Simulation summary

When an O atom (bonded to 3 In; 2.56 Å from the defect) at an O vacancy holding one H (charge +1; as H on metal; the missing O was bonded to 4 In; nearest metals In at 2.0 Å, In at 2.2 Å, In at 2.3 Å, In at 2.6 Å and In at 3.6 Å) in amorphous In-Ga mixed oxide with a molar In-to-Ga ratio of 2:1 is calculated with r2SCAN (remark: such values missed their lab check; a learned potential made the glass), the NQCC C_Q for ¹⁷O is 5.57 MHz and the η (EFG) is 0.37.
We ran r2SCAN on an O atom (bonded to 2 Ga and 1 Zn; 3.71 Å from the defect) at interstitial H (charge +1; as a hydroxyl; nearest metals Ga at 2.3 Å, Ga at 2.6 Å, In at 2.7 Å, Ga at 2.8 Å and In at 3.0 Å) in non-crystalline In–Ga–Zn oxide with [In]:[Ga]:[Zn] = 1:2:1 (remark: such values missed their lab check; a learned potential made the glass) and found that its NQCC C_Q for ¹⁷O is 5.34 MHz and its η (EFG) is 0.81.
We ran LAK on r2SCAN geometries on an O atom (bonded to 2 In and 1 Zn; 2.58 Å from the defect) at an O vacancy holding two H (charge 0; as two H on metals; the missing O was bonded to 3 In; nearest metals In at 2.0 Å, In at 2.1 Å, In at 2.2 Å, In at 3.3 Å and Zn at 3.3 Å) in amorphous In-Zn mixed oxide with a molar In-to-Zn ratio of 5:1 (remark: such values missed their lab check; a learned potential made the glass) and found that its NQCC C_Q for ¹⁷O is 4.28 MHz.
We ran LAK on r2SCAN geometries on an O atom (bonded to 1 In and 2 Zn; 3.34 Å from the defect) at an O vacancy with one H 3.8 Å away (charge -1; as H on metal; the missing O was bonded to 1 Ga and 2 Zn; the metals nearest to the vacant site are In at 1.6 Å, In at 1.8 Å, Zn at 1.9 Å, Zn at 3.5 Å and In at 3.6 Å) in non-crystalline In–Ga–Zn oxide with [In]:[Ga]:[Zn] = 5:1:3 (remark: such values missed their lab check; a learned potential made the glass; it may ionize in a larger cell; metals trap two of the electrons, and in HSE06 such forms are almost never as stable as charge +1) and found that its NQCC C_Q for ¹⁷O is 2.53 MHz.
When an O atom (neighbours Zn at 1.91 Å (which has 4 O), Zn at 1.99 Å (4 O), In at 2.09 Å (5 O), Zn at 2.13 Å (6 O); 3.18 Å from the defect) at an O vacancy holding one H (charge +1; as H on metal; the missing O was bonded to 1 In and 3 Zn; nearest metals Zn at 2.0 Å, In at 2.2 Å, Zn at 2.3 Å, In at 3.0 Å and Zn at 3.1 Å) in amorphous In-Zn mixed oxide with a molar In-to-Zn ratio of 1:1 is calculated with HSE06 on r2SCAN geometries (remark: such values missed their lab check; a learned potential made the glass; includes a lasting rearrangement of the glass; the sign means little, as η is near 1), the NQCC C_Q for ¹⁷O is 1.74 MHz and the η (EFG) is 0.94.
When an O atom (bonded to 1 Ga and 2 Zn; 3.13 Å from the defect) at an O vacancy (charge 0; the missing O was bonded to 2 Ga and 1 Zn; nearest metals Ga at 1.6 Å, Zn at 1.7 Å, Ga at 2.8 Å, Zn at 3.0 Å and Ga at 3.2 Å) in amorphous Ga-Zn mixed oxide with a molar Ga-to-Zn ratio of 1:1 is calculated with LAK on r2SCAN geometries (remark: such values missed their lab check; a learned potential made the glass), the NQCC C_Q for ¹⁷O is 5.39 MHz.
We ran HSE06 on r2SCAN geometries on an O atom (bonded to 2 In and 1 Ga; to 3 In and 1 Ga without the defect; 3.83 Å from the defect) at an O vacancy holding one H (charge -1; as H on metal; the missing O was bonded to 2 In and 2 Ga; nearest metals Ga at 1.6 Å, Ga at 1.7 Å, In at 2.5 Å, In at 2.9 Å and In at 3.5 Å) in non-crystalline In–Ga–Zn oxide with [In]:[Ga]:[Zn] = 3:2:1 (remark: such values missed their lab check; a learned potential made the glass; metals trap two of the electrons, and in HSE06 such forms are almost never as stable as charge +1; includes a lasting rearrangement of the glass) and found that its NQCC C_Q for ¹⁷O is 5.32 MHz.
When an O atom (neighbours Ga at 1.96 Å (which has 4 O), Ga at 1.96 Å (4 O), In at 2.19 Å (5 O), Zn at 2.21 Å (5 O); 3.25 Å from the defect) at interstitial H (charge -1; as H on metal; nearest metals In at 1.8 Å, In at 3.0 Å, Ga at 3.1 Å, Ga at 3.2 Å and Ga at 3.2 Å) in non-crystalline In–Ga–Zn oxide with [In]:[Ga]:[Zn] = 1:4:1 is calculated with HSE06 on r2SCAN geometries (remark: such values missed their lab check; a learned potential made the glass; usually not the lowest form at this charge; includes a lasting rearrangement of the glass), the NQCC C_Q for ¹⁷O is -3.33 MHz and the η (EFG) is 0.65.
When an O atom (bonded to 1 In and 2 Ga; 3.94 Å from the defect) at an O vacancy (charge +2; the missing O was bonded to 2 In and 2 Zn; nearest metals In at 1.8 Å, Zn at 2.0 Å, Zn at 2.3 Å, In at 3.0 Å and Ga at 3.3 Å) in amorphous In-Ga-Zn oxide (In:Ga:Zn = 2:3:1) is calculated with r2SCAN (remark: such values missed their lab check; a learned potential made the glass; the sign means little, as η is near 1), the NQCC C_Q for ¹⁷O is 4.20 MHz and the η (EFG) is 0.93.
We ran HSE06 on r2SCAN geometries on an O atom (neighbours Ga at 1.87 Å (which has 5 O), Zn at 1.91 Å (4 O), In at 2.07 Å (6 O); 2.4 Å from the defect) at an O vacancy holding one H (charge +1; as H on metal; the missing O was bonded to 1 In and 2 Ga; nearest metals Ga at 1.9 Å, Ga at 2.2 Å, In at 2.8 Å, In at 3.4 Å and In at 3.5 Å) in non-crystalline In–Ga–Zn oxide with [In]:[Ga]:[Zn] = 3:1:1 (remark: such values missed their lab check; a learned potential made the glass; the sign means little, as η is near 1) and found that its NQCC C_Q for ¹⁷O is 3.97 MHz and its η (EFG) is 0.78.
We ran r2SCAN on an O atom (bonded to 3 In and 2 Zn; to 3 In and 1 Zn without the defect; 3.93 Å from the defect) at an O vacancy (charge +2; the missing O was bonded to 2 In and 2 Zn; nearest metals Zn at 2.0 Å, In at 2.2 Å, Zn at 2.3 Å, In at 2.4 Å and In at 3.6 Å) in amorphous In-Zn mixed oxide with a molar In-to-Zn ratio of 2:1 (remark: such values missed their lab check; a learned potential made the glass; includes a lasting rearrangement of the glass) and found that its NQCC C_Q for ¹⁷O is -1.68 MHz and its η (EFG) is 0.86.
When an O atom (bonded to 2 In, 1 Ga and 1 Zn; to 2 In and 1 Ga without the defect; 3.07 Å from the defect) at an O vacancy (charge 0; the missing O was bonded to 1 In, 1 Ga and 2 Zn; nearest metals In at 1.5 Å, Zn at 1.8 Å, Ga at 2.0 Å, Zn at 2.5 Å and Ga at 3.6 Å) in non-crystalline In–Ga–Zn oxide with [In]:[Ga]:[Zn] = 1:3:2 is calculated with HSE06 on r2SCAN geometries (remark: such values missed their lab check; a learned potential made the glass), the NQCC C_Q for ¹⁷O is 2.68 MHz.
When an O atom (bonded to 2 In and 1 Ga; 3.17 Å from the defect) at an O vacancy (charge 0; the missing O was bonded to 2 In, 1 Ga and 1 Zn; nearest metals In at 1.4 Å, Ga at 1.7 Å, In at 2.5 Å, Zn at 2.6 Å and In at 3.5 Å) in amorphous In-Ga-Zn oxide (In:Ga:Zn = 10:1:1) is calculated with LAK on r2SCAN geometries (remark: such values missed their lab check; a learned potential made the glass), the NQCC C_Q for ¹⁷O is -3.68 MHz.
When an O atom (bonded to 2 In and 1 Ga at 1.90 to 2.10 Å) in amorphous In-Ga oxide (In:Ga = 1:2) (defect-free, quenched sample 5) is calculated with HSE06 on r2SCAN geometries (remark: such values missed their lab check; a learned potential made the glass), the NQCC C_Q for ¹⁷O is 2.27 MHz.
When an O atom (bonded to 1 In and 3 Zn; 3.98 Å from the defect) at interstitial H (charge -1; as H on metal; nearest metals In at 1.8 Å, Zn at 1.8 Å, Zn at 2.8 Å, Zn at 2.9 Å and Zn at 3.0 Å) in amorphous In-Zn mixed oxide with a molar In-to-Zn ratio of 1:5 is calculated with HSE06 on r2SCAN geometries (remark: such values missed their lab check; a learned potential made the glass; usually not the lowest form at this charge), the NQCC C_Q for ¹⁷O is -2.50 MHz.
We ran LAK on r2SCAN geometries on an O atom (bonded to 4 In; 2.74 Å from the defect) at an O vacancy with one H 3.8 Å away (charge -1; as H on metal; the missing O was bonded to 3 In; the metals nearest to the vacant site are In at 1.8 Å, In at 1.9 Å, In at 2.2 Å, In at 3.5 Å and In at 3.5 Å) in am-In2O3 (remark: such values missed their lab check; a learned potential made the glass; it may ionize in a larger cell; metals trap two of the electrons, and in HSE06 such forms are almost never as stable as charge +1) and found that its NQCC C_Q for ¹⁷O is -2.50 MHz.
We ran HSE06 on r2SCAN geometries on an O atom (bonded to 2 In and 2 Zn; 3.24 Å from the defect) at an O vacancy holding one H (charge +1; as H on metal; the missing O was bonded to 4 Zn; nearest metals Zn at 1.9 Å, Zn at 1.9 Å, Zn at 2.0 Å, Zn at 2.5 Å and Zn at 3.5 Å) in amorphous In-Zn mixed oxide with a molar In-to-Zn ratio of 1:2 (remark: such values missed their lab check; a learned potential made the glass; the sign means little, as η is near 1) and found that its NQCC C_Q for ¹⁷O is 1.82 MHz.
We ran HSE06 on r2SCAN geometries on an O atom (bonded to 2 In and 1 Zn; 3.68 Å from the defect) at interstitial H (charge -1; as a hydroxyl; nearest metals Zn at 2.3 Å, Zn at 2.5 Å, Zn at 2.7 Å, In at 2.7 Å and In at 2.7 Å) in amorphous In-Zn mixed oxide with a molar In-to-Zn ratio of 1:3 (remark: such values missed their lab check; a learned potential made the glass; it may ionize in a larger cell; metals trap two of the electrons, and in HSE06 such forms are almost never as stable as charge +1) and found that its NQCC C_Q for ¹⁷O is 4.20 MHz.
We ran HSE06 on r2SCAN geometries on an O atom (neighbours Ga at 1.86 Å (which has 4 O), Ga at 1.88 Å (4 O), Ga at 1.91 Å (4 O); 3.26 Å from the defect) at an O vacancy holding one H (charge +1; as H on metal; the missing O was bonded to 3 Ga; nearest metals Ga at 1.9 Å, Ga at 2.1 Å, Ga at 2.1 Å, Ga at 3.0 Å and Ga at 3.2 Å) in am-Ga2O3 (remark: such values missed their lab check; a learned potential made the glass) and found that its NQCC C_Q for ¹⁷O is 6.39 MHz and its η (EFG) is 0.33.
We ran HSE06 on r2SCAN geometries on an O atom (neighbours Ga at 1.86 Å (which has 5 O), Ga at 2.01 Å (5 O), In at 2.11 Å (5 O); H at 2.21 Å; 2.21 Å from the defect) at an O vacancy with one H 2.6 Å away (charge -1; as H on metal; the missing O was bonded to 1 In, 1 Ga and 1 Zn; the metals nearest to the vacant site are In at 1.5 Å, Ga at 1.6 Å, Ga at 2.6 Å, Ga at 3.5 Å and Ga at 3.6 Å) in am-InGaZnO4 (remark: such values missed their lab check; a learned potential made the glass; the structure isn't a minimum in HSE06; metals trap two of the electrons, and in HSE06 such forms are almost never as stable as charge +1; the sign means little, as η is near 1) and found that its NQCC C_Q for ¹⁷O is -2.95 MHz and its η (EFG) is 0.94.
We ran r2SCAN on an O atom (bonded to 1 Ga and 2 Zn at 1.79 to 2.00 Å) in amorphous Ga-Zn mixed oxide with a molar Ga-to-Zn ratio of 1:5 (defect-free quenched configuration #4) (remark: such values missed their lab check; a learned potential made the glass) and found that its NQCC C_Q for ¹⁷O is 5.17 MHz and its η (EFG) is 0.51.
When an O atom (bonded to 1 Ga and 2 Zn at 1.91 to 1.97 Å) in non-crystalline In–Ga–Zn oxide with [In]:[Ga]:[Zn] = 2:1:2 (defect-free quenched configuration #6) is calculated with HSE06 on r2SCAN geometries (remark: such values missed their lab check; a learned potential made the glass), the NQCC C_Q for ¹⁷O is -1.95 MHz.
When an O atom (bonded to 4 Zn; 2.97 Å from the defect) at an O vacancy holding two H (charge +2; as one H on metal and a hydroxyl; the missing O was bonded to 1 In, 1 Ga and 2 Zn; nearest metals Zn at 2.0 Å, Zn at 2.0 Å, In at 2.2 Å, Ga at 2.4 Å and Zn at 3.4 Å) in non-crystalline In–Ga–Zn oxide with [In]:[Ga]:[Zn] = 1:1:2 is calculated with LAK on r2SCAN geometries (remark: such values missed their lab check; a learned potential made the glass), the NQCC C_Q for ¹⁷O is -0.82 MHz.
When an O atom (bonded to 2 In, 1 Ga and 1 Zn; 3.74 Å from the defect) at interstitial H (charge -1; as H on metal; nearest metals In at 1.9 Å, In at 2.0 Å, In at 3.0 Å, Zn at 3.5 Å and Zn at 3.6 Å) in non-crystalline In–Ga–Zn oxide with [In]:[Ga]:[Zn] = 2:1:3 is calculated with r2SCAN (remark: such values missed their lab check; a learned potential made the glass; usually not the lowest form at this charge; includes a lasting rearrangement of the glass), the NQCC C_Q for ¹⁷O is -1.76 MHz and the η (EFG) is 0.57.